Calculated properties

Crystal; Space group; System; Theory; Remark; Result
clean NiAl(110) surface; -; ordered monolayer of the amine C18H39N (R-NH2 → RNH2*, R = octadecyl), 4.33 molecules per nm², 1 per cell; rev-vdW-DF2; "this kind of calculation missed its lab check; such changes were mostly too negative"; work function change upon coating -2.86 eV
BiSbTe3; P2/m; Sr dopant on a Sb site, an ordered alloy; DFT-HSE06; this method missed its lab check; "maximum stable charge state 0.00 e; q_min (lowest stable charge state) -1 e"
amorphous Al2O3 sandwiched between W(110) electrodes with 6.2 additional O atoms/nm²; -; "O atom (bonded to 4 Al at 1.83 to 2.09 Å; 4.0 Å from the defect's centre; 3.8 Å into the amorphous Al2O3 from the electrode's outer plane) at an O vacancy (3.8 Å into the amorphous Al2O3 from the electrode's outer plane) in a stack"; LAK ΔSCF on r2SCAN geometries; "atoms' shifts narrowly missed their lab check; one small model of the interface; the stack has a lower, rebuilt form; includes a wider rearrangement of the stack; a lower structure may be missing"; ΔBE (O 1s, same atom, with defect minus without) 0.86 eV
gaseous Ir(SiH3)(CO)3; -; name: tricarbonyl(silyl)iridium; binary-encounter-Bethe (BEB) theory on G0W0 levels//ωB97X-D3(BJ); not checked against measurements; "10 eV total electron ionisation (EI) cross-section 0.327 Å²; 12 eV total electron ionisation (EI) cross-section 1.46 Å²; 15 eV total electron ionisation (EI) cross-section 3.70 Å²; 20 eV total electron ionisation (EI) cross-section 7.64 Å²; 30 eV total electron ionisation (EI) cross-section 13.8 Å²; 50 eV total electron ionisation (EI) cross-section 18.8 Å²"
hydroxyl-covered monoclinic HfO2(001) with 7.6 bridged OH groups per nm²; -; gain peak (mostly the O-H stretch of OH bonded to two Hf) in the infrared difference spectrum (after less before, reacting groups only, field normal to the surface, 20 cm-1 line width) of the step O-H* + MoO2Cl2 → O-MoO2Cl* + HCl, 1.1 nm² cell; r2SCAN+rVV10; "not checked against measurements; the product may have lower forms"; IR intensity gain per cell, expressed as a single line of equal peak height 23 km/mol
m-Hf0.5Zr0.5O2 (space group P21/c) with substitutional Al at 6.25% of cation sites and H at 3.12% of anion sites; -; stress-free, one quasi-random Hf15Zr15Al2O62H2 cell; DFT (LDA); not checked against measurements; ε_∞ (mean) 5.07
polar orthorhombic (Pca21) Hf0.5Zr0.5O2 with Y on 6.25% of the cation sites and Ta on 6.25% of the cation sites; -; clamped to the polar phase's (001) plane at -2% biaxial strain, in its own lowest orientation, one quasi-random Hf14Zr14Y2Ta2O64 cell; HSE06 on r2SCAN+rVV10 geometries; not checked against measurements; "HOMO offset relative to the polar Pca2_1 film, with levels aligned at the anions -0.05 eV; CBM relative to the polar Pca21 film's CBM, anion-aligned -0.07 eV"
HfSiO4; I41/amd; Cl on O's site next to a vacancy of O, in the lowest form on its migration path; DFT-r2SCAN; not checked against measurements; "lowest of the three principal elastic dipole components, charge +1, Fermi level pinned to the VBM (positive = lattice dilation) -2.5 eV; middle eigenvalue of the elastic dipole tensor, charge state +1, E_F at the valence band maximum (positive for lattice expansion) 5.1 eV; elastic dipole tensor, max. principal value (q = +1, E_F at VBM, > 0 for expansion) 22.7 eV"
AlSb; F-43m; Si on Al's site, charge -1, Si relaxed off the site, like an interstitial beside a vacancy; DFT-r2SCAN; -; Si displacement from the ideal lattice site 1.69 Å
4H-SiC; -; defect pair of a B dopant on a Si site and a Ga dopant on a Si site, 4H polytype, charge -1, spin 1/2, on the hexagonal site of Si and the hexagonal site of Si, about C1 symmetry, nucleus: Si with 4 C at 1.89 to 1.90 Å, 1.89 Å from the atom with the most spin; DD-PBE0 on HSE06 geometries; the isotropic part lacks core polarization; "²⁹Si isotropic hyperfine coupling constant 20.9 MHz; axial spin-dipolar term b of the ²⁹Si A-tensor (A∥ = a_iso + 2b) -1.39 MHz"
an O vacancy with added Cl near the interface of SiO2 on Si3N4; -; 0.2 Å into the amorphous Si3N4 from interface 1; HISS; "one site in one model; the carrier is trapped on other atoms nearby; the defect moves or rebonds away from this site; not checked against measurements"; "binding energy with respect to atomic Cl (positive = exothermic binding), q = -1 → -1 3.19 eV; binding energy E_b referenced to an isolated Cl atom, positive for a bound state, for the Fermi level at the conduction band minimum of amorphous Si3N4 3.19 eV"
zinc-blende GaP; F-43m; Cd on Ga's site next to Cd on Ga's site, charge -1, spin 1/2, about C2v symmetry, nucleus: P with 3 Ga at 2.33 to 2.35 Å and 1 Cd at 2.53 Å, 3.92 Å from the atom with the most spin, mean of 2 alike; DFT-HSE06; the isotropic part lacks core polarization; "isotropic hfcc a(³¹P) 76.5 MHz; axial hyperfine parameter b of phosphorus-31 (with A∥ = a + 2b) 48.4 MHz"
wurtzite AlN; P63mc; Tc on Al's site, charge -1, spin 5/2, about C3v symmetry, nucleus: N with 3 Al at 1.84 to 1.85 Å and 1 Tc at 2.14 Å, 2.14 Å from the atom with the most spin; r2SCAN on HSE06 geometries; -; "e²Qq/h (¹⁴N) 0.38 MHz; spin-up minus spin-down electron count in the atom's Voronoi cell 0.179 electrons"
bixbyite In2O3; Ia-3; Se dopant on an O site, net spin 0 μB at charge +4 and 1 μB at charge +3; DFT-r2SCAN; "it has rearranged away from the named sites; one charge is never the lowest (negative U); from an extrapolated curve; such values missed their lab check"; "Franck–Condon relaxation energy in charge state +3 after a vertical transition from charge state +4 1.54 eV; Huang–Rhys factor on the q = +3 potential energy surface, starting from the q = +4 structure 64"
bare ruthenium (0001) substrate; -; band of the symmetric C-H stretch of CH2 bonded to C and three Ru (one mode per cell) at the reacting site after the step ZnEt2 → ZnEt* + Et*, 1.0 nm² cell; r2SCAN+rVV10; the product may have lower forms; "average interatomic distance in the bonds that stretch 1.155 Å; Cartesian interatomic force constant along the bond 16.9 eV/Å²"
hydrogenated amorphous carbon (a-C:H) with 36% H (modelled as C96H54); -; reaction C-C + HBr → C-Br + H-C of one molecule with one C-C bond, mean over 2 typical bonds; rev-vdW-DF2 on r2SCAN+rVV10 geometries; "barely checked against measurements; the glass is a bond-switching model; probably about 0.2 eV too low, to judge by coupled cluster on molecules; many such bonds gave no path; at some sites the product is barely a minimum"; "transition-state energy relative to the gas-phase molecule and pristine glass 3.23 eV; activation energy relative to the molecule's lowest-energy state next to the bond 2.12 eV"
rutile-type SnO2(110) slab with 3.1 HF per nm² adsorbed on its originally bare surface; -; reaction HF(g) → HF(surface, split or whole), 1.29 nm² cell; HSE06//r2SCAN+rVV10; "not checked against measurements; sensitive to the slab's thickness"; "mean differential reaction energy over the range from zero to this coverage -1.90 eV; mean reaction energy between 2.3 nm⁻² and this coverage -1.63 eV"
bare Rh(111); -; band of the antisymmetric C-H stretch of CH3 bonded to Al and Rh (2 modes per cell) at the reacting site before the step Cl* + AlMe2* → AlMe2Cl (earlier: AlMe2Cl monomer dissociates at its bond to Cl), 1.0 nm² cell; DFT-PBEsol; such values missed their lab check in r2SCAN+rVV10; harmonic vibrational frequency (intensity-weighted average) 2929 cm^-1
2H-MoS2; -; C dopant on a S site, net spin 0 μB at charge 0 and 1 μB at charge -1; DD-r2SCAN; such values missed their lab check; "classical (Franck-Condon) emission energy for radiative electron capture at charge 0 0.70 eV; vertical optical transition energy for electron ionization at q = -1 0.94 eV; photon energy of vertical emission on hole capture at charge -1, if radiative 0.43 eV; vertical hole photoionization energy of the defect in charge state 0 0.67 eV"
amorphous indium-gallium oxide (1:2 In:Ga); -; In atom (bonded to 5 O at 2.00 to 2.36 Å), defect-free, quenched sample 6; LAK on r2SCAN geometries; "such values missed their lab check, which had only other elements; a learned potential made the glass"; quadrupole coupling constant C_Q of ¹¹⁵In -298 MHz
Si0.5Ge0.5(100)-(2×1), with one H on each dimer atom; -; recoil ejection of H from the surface, kick 50° from the outward normal at a random open azimuth to the H atom, which has 1 H-Ge bond to the surface and is outermost, 1.22 nm² cell at 0 K; DFT-r2SCAN; not checked against measurements; ΔE for removal of neutral H to infinity (all atoms frozen) 3.17 eV
hydroxylated α-Al2O3(0001), with 15.3 bridging OH per nm²; -; reaction O-H* + Ti(OMe)4 → O-Ti(OMe)3* + MeOH (first ligand exchange), 1.37 nm² cell; r2SCAN+rVV10; -; "E_HOMO − E_vac of the slab after the reaction step with any gaseous product removed -5.94 eV; lowest unoccupied orbital energy of the slab on the vacuum scale after the step, once any gaseous product has left -1.68 eV; change in slab dipole per cell along the outward normal from before to after the step, once any volatile product has left -0.28 e Å"
bimolecular gas-phase abstraction step OH + Ta(CH3O)5 → H2O + Ta(CH3O)4(HCHO); -; -; ωB97X-D3(BJ); -; "entropy change of the reaction at 298 K and 1 bar 12.7 J/(mol K); zero-point energy correction to the reaction enthalpy -4.6 kJ/mol"
Si(001)-(2×1):H surface; -; "band of the wag of GeH2 bonded to two Si (mixed with the twist of GeH2 bonded to two Si; one mode per cell) at the reacting site before the step H* + H* → H2(g) (with one atom from each of two neighbouring top atoms that aren't dimerised (SiH-H and GeH-H); each site atom also has an outer H), 2.4 nm² cell"; r2SCAN+rVV10; not checked against measurements; I_IR per cell (E ⊥ surface) 0.0 km/mol
wurtzite GaN alloyed with Ca and Nb at 8.33% and 4.17% of the cation sites, respectively; -; stress-free, one quasi-random Ga42Ca4Nb2N48 cell, single domain; DFT-HSE06; not checked against measurements; "C11 311 GPa; C12 127 GPa; C13 107 GPa; C33 313 GPa; C44 85 GPa"
quartz (SiO2); P3221; Ag dopant on a Si site, net spin 2 μB at charge +1 and 1 μB at charge 0; HISS; "the same atoms are lower as another defect; such values missed their lab check"; "Franck–Condon relaxation energy in charge state +1 after a vertical transition from charge state 0 1.26 eV; Huang–Rhys factor on the q = +1 potential energy surface, starting from the q = 0 structure 49; effective harmonic phonon energy of the q = +1 potential energy curve in the +1/0 configuration coordinate diagram 20 meV; Franck–Condon relaxation energy in charge state 0 after a vertical transition from charge state +1 1.13 eV; Huang–Rhys factor on the q = 0 potential energy surface, starting from the q = +1 structure 32; effective harmonic phonon energy of the q = 0 potential energy curve in the +1/0 configuration coordinate diagram 27 meV"
substitutional Pd at a lattice site 4.6 Å below the stepped Ir(211) surface; -; -; r2SCAN+rVV10 on rescaled rev-vdW-DF2 geometries; the same calculation in rev-vdW-DF2 missed its lab check on pure metals; substitution energy of Pd for Ir relative to bulk Pd and bulk Ir 0.46 eV
MgO; Fm-3m; Sb diffusing interstitially, path: the lowest for long-range travel, charge -1; DFT-HSE06; not checked against measurements; "minimum eigenvalue of ΔP_ij = P_ij(saddle) − ⟨P_ij(ground state)⟩, averaged over orientations, P being the elastic dipole tensor (positive for expansion) -1.8 eV; intermediate principal value of the saddle-point elastic dipole tensor relative to the orientation-averaged ground state (positive = expansive) 2.6 eV; highest principal value of the activation elastic dipole tensor (saddle point minus orientation-averaged ground state, positive for expansion) 12.6 eV"
the reaction CHCN* → CH* + CN* on Al/Ru-terminated RuAl(110); -; -; harmonic transition-state theory on optB88-vdW//rev-vdW-DF2; the same calculation in rev-vdW-DF2 missed its lab check on barriers; "log10 of the forward rate coefficient in s⁻¹ at 200 °C 8.2; log10 of the forward rate coefficient in s⁻¹ at 300 °C 9.1; log10 of the forward rate coefficient in s⁻¹ at 400 °C 9.7; log₁₀(k_−1/s⁻¹), reverse step, per site with θ = 1 for each reacting adsorbate, T = 300 °C 0.9"
2H-WSe2; P63/mmc; defect pair of a Mo dopant on a W site and a P dopant on a Se site, 2H polytype, at the measured lattice, charge -1, atom: P with 2 W at 2.43 Å and 1 Mo at 2.44 Å, part of the defect; HSE06 ΔSCF on r2SCAN geometries; such values missed their lab check, which had only other elements; P 2p core-level shift with respect to P_Se in the -1 charge state 0.02 eV
Se-doped wurtzite Zn0.67Mg0.33O (4.17% anion substitution); -; stress-free, one quasi-random Zn32Mg16O46Se2 cell, uniform polarization reversal through the layered hexagonal structure; DFT-r2SCAN; "the same calculation in r2SCAN+rVV10 missed its lab check; real films switch at far lower fields"; "forward intrinsic coercive field (maximum-slope estimate from the switching path) 13.3 MV/cm; intrinsic coercive field for backward switching, from the steepest slope of the energy path 12.3 MV/cm"
the reaction SiCl4* → SiCl3* + Cl* on Si-terminated Mo3Si(110) precovered with 16.3 O per nm²; -; 1.35 nm² cell; harmonic transition-state theory on r2SCAN+rVV10//rev-vdW-DF2; "the same calculation in rev-vdW-DF2 missed its lab check on clean surfaces' barriers; the barrier may be too high, as the path starts above the reactants' lowest state; the surface itself rearranges; counts from the reactant's rearranged layer; the top may be too high, as its layer is in a higher form than the reactant's; the search may have missed a lower arrangement of the layer; may include a further rebuilding of the surface; the barrier may be too low, as DFT didn't follow the whole path; a lower path may have been missed; may be too fast, as any rise to the separated fragments isn't counted"; common logarithm of the reaction probability per surface collision from the gas phase at 300 °C, layer blocking not included -12.8